First-principles data

Calculations on P42/nmc tetragonal HfO2, Ca on 6.25% of cation sites, compensating O vacancies on 3.12% of O sites (stress-free, one quasi-random Hf30Ca2O62 cell) with r²SCAN (remark: the same calculation in r2SCAN+rVV10 missed its lab check; the tetragonal cell is distorted, and is tetragonal only on average) yield a mean static permittivity (at fixed strain) of 29.8, a lowest principal static permittivity (at fixed strain) of 27.1, a middle principal static permittivity (at fixed strain) of 27.7 and a highest principal static permittivity (at fixed strain) of 34.6.
With CCSD(T)//ωB97X-D3(BJ), we obtain for the reaction SnH2Br2(g) + e⁻ → SnH2Br⁺(g) + Br(g) + 2e⁻ (remark: not checked against measurements) a thermochemical threshold energy at 0 K of 11.03 eV.
With r2SCAN-D4/SMD//B3LYP-D4, we obtain for the transformation of Si(OH)2(OSiH3)(CH2CH2CH3) plus H2O into Si(OH)3(CH2CH2CH3) plus SiH3(OH) under aqueous conditions (undissociated molecules at 1 mol/L in pure water, no explicit solvent) (remark: checked against only a few measurements) a Gibbs energy of reaction at 25 °C of 5.8 kJ/mol.
Calculations on the gas-phase ion-pair formation e⁻ + EtPO3H2 → CH3CH2PO2OH⁺ (rearranged) + H⁻ + e⁻ (parent molecule: ethylphosphonic acid) with CCSD(T)//ωB97X-D3(BJ) (remark: not checked against measurements) yield a thermochemical threshold energy at 0 K of 11.54 eV.